{"formula": "In2Al2PSb3", "sg": "Pmm2", "xc": "PBEsol", "shear modulus (Hill average) [GPa]": 26.54, "Young's modulus (Hill average) [GPa]": 68.26, "highest zone-centre vibration of the computed cell [cm⁻¹]": 384.1, "Poisson's ratio (Hill average)": 0.286, "Vickers hardness (empirical estimate) [GPa]": 4.007, "longitudinal speed of sound in a polycrystal [km/s]": 4.288}
{"formula": "LaScIr", "sg": "No. 129", "xc": "PET-MAD-S 1.6 (machine-learned potential)", "remark": "doubtful: it relaxed to a cell whose proportions differ from the given one's by over 8%", "shear modulus (Hill average) [GPa]": 8.52, "Young's modulus (Hill average) [GPa]": 24.61, "elastic constant C11 [GPa]": 89.97, "elastic constant C12 [GPa]": 62.47, "elastic constant C13 [GPa]": 60.41, "elastic constant C33 [GPa]": 125.0}
{"formula": "MgSiO3", "sg": "No. 11", "xc": "rVV10", "shear modulus (Hill average) [GPa]": 37.56, "Young's modulus (Hill average) [GPa]": 96.28, "Poisson's ratio (Hill average)": 0.281, "observed": "MgSiO3 (bridgmanite, Pnma): shear modulus = 184.2 GPa; MgSiO3 (enstatite, Pbca): Poisson's ratio = 0.22; MgSiO3 (phase not stated): Young's modulus = 90 GPa (ceramic)"}
{"formula": "LaSF", "sg": "P4/nmm", "xc": "r2SCAN", "shear modulus (Hill average) [GPa]": 47.54, "Young's modulus (Hill average) [GPa]": 122.9, "elastic constant C11 [GPa]": 162.7, "elastic constant C12 [GPa]": 65.79, "elastic constant C13 [GPa]": 72.84}
{"formula": "Ti3Nb3Pt2", "sg": "Pmm2", "xc": "MACE-MPA-0 (machine-learned potential)", "shear modulus (Hill average) [GPa]": 79.17, "Young's modulus (Hill average) [GPa]": 209.5, "Poisson's ratio (Hill average)": 0.323, "longitudinal speed of sound in a polycrystal [km/s]": 5.492, "transverse speed of sound in a polycrystal [km/s]": 2.808, "elastic Debye temperature [K]": 365.7}
{"formula": "CuInGa4Te8", "sg": "No. 111", "xc": "PBEsol", "shear modulus (Hill average) [GPa]": 18.94, "Young's modulus (Hill average) [GPa]": 48.11, "elastic constant C11 [GPa]": 53.24, "elastic constant C12 [GPa]": 31.99, "elastic constant C13 [GPa]": 23.97}
{"formula": "HfZr3S8", "sg": "Pm", "xc": "PET-MAD-S 1.6+D3(BJ) (machine-learned potential)", "shear modulus (Hill average) [GPa]": 21.28, "Young's modulus (Hill average) [GPa]": 53.72, "highest zone-centre vibration of the computed cell [cm⁻¹]": 350.9, "energy of mixing from HfS2 and ZrS2 in the R-3m structure [meV/atom]": -0.304, "Poisson's ratio (Hill average)": 0.263}
{"formula": "Pb2As2STe4", "sg": "No. 160", "xc": "rVV10", "shear modulus (Hill average) [GPa]": 10.93, "Young's modulus (Hill average) [GPa]": 29.72, "elastic constant C11 [GPa]": 64.46, "elastic constant C12 [GPa]": 26.39, "elastic constant C13 [GPa]": 24.38}